formula & symmetry & system & functional & remark & result & experiment \\
\hline
Pd2Ga3 & P-3m1 & - & optB88-vdW & - & enthalpy of formation -0.5 eV atom⁻¹ & - \\
In2Ga3As5 & Imm2 & - & GFN1-xTB (tight binding) & - & bulk modulus B_0 60 GPa & - \\
Ti3TaAl2N2 & P3m1 & - & WC & - & density of states N(E) averaged over approximately E_F ± 0.2 eV 0.438 states/eV per atom & - \\
Rh5Zn & Cmmm & - & PET-OMAD-S (machine-learned potential) & - & lowest optical-branch frequency at the BZ center (negative for an imaginary mode) 136.1 1/cm & - \\
CaZr2Co2 & I4/mmm & - & PET-OMat-S (machine-learned potential) & without LO-TO splitting & ω_max(Γ) 242 1/cm & - \\
Ti3TeSe5 & P31m & - & GAM & doubtful: it includes the strain energy of another functional's geometry & enthalpy of formation -0.6 eV atom⁻¹ & - \\
Ti2Mo & Fmmm & on the lattice of V2Mo & HSE06 hybrid DFT & - & calculated bandgap 0.0 eV & - \\
ordered Sr0.5Ca0.5AuGa & P-3m1 & - & r2SCAN+D3(BJ)-ATM+SOC & - & enthalpy of formation -0.8 eV atom⁻¹ & - \\
HfPd2Al & P6_3/mmc & - & DFT (PBEsol) & - & bulk modulus B_0 169 GPa & - \\
Heusler NbCo2Al & - & +0.8% biaxial strain parallel to (001) & rSCAN & - & magnetic moment per atom 0.5 μB/atom & unstrained NbCo2Al (L2_1, Fm-3m): saturation moment per atom 0.338 μB \\
ScGaZnO4 & R3m & lattice fixed to that of InGaZnO4 & DFT (PBEsol) & without LO-TO splitting & ω_max(Γ) 613 1/cm & - \\
SrCaCuAl & Cm & - & r2SCAN meta-GGA & - & average volume per atom 32 Å³/atom & - \\
Ge2MnSe4 & R-3m & at a pressure of 2 GPa & r2SCAN+rVV10 & - & average volume per atom 21 Å³/atom & - \\
Sr2AgAuCu2Si4 & C222 & - & DFT (PBEsol) & - & average volume per atom 18 Å³/atom & - \\
ordered Ba0.25Sr0.5Ca0.25O & Cmmm & -2.4% biaxial strain in (001), no Poisson relaxation & HSE06+BSE & - & n_BSE(589 nm) 2.103 & - \\
Hf2PbC & P63/mmc & - & DFT (PBEsol) & - & average volume per atom 18 Å³/atom & - \\